Simulation summary

Pt (space group Fm-3m), I trapped at a vacancy, vacancies in equilibrium, under 1 bar each of HI and H2, if no compound forms
functional: RPBE on rescaled r2SCAN geometries
remark: not checked against measurements; run without spin, though r2SCAN would give the crystal moments
log10 of the iodine solubility (atoms per host atom) at 100 °C: -39.5
log10 of the iodine solubility (atoms per host atom) at 400 °C: -23.8
log10 of the iodine solubility (atoms per host atom) at 800 °C: -16.5

Ni3Al (space group Pm-3m, #221), I interstitial defect (I(i)), host Al forced off its site and replaced there by I, exposed to 1 bar HI + 1 bar H2, compound formation suppressed
functional: RPBE on rescaled r2SCAN geometries
remark: not checked against measurements; run without spin, though r2SCAN would give the crystal moments; the lowest interstitial has a host atom off its site, which may take a high barrier to reach; in the undisturbed crystal it would dissolve less, bind to vacancies much more strongly and perhaps move faster; the small cell strains the interstitial, raising its energy
log10 of the iodine solubility (atoms per host atom) at 100 °C: -87.3
log10 of the iodine solubility (atoms per host atom) at 400 °C: -50.1
log10 of the iodine solubility (atoms per host atom) at 800 °C: -32.8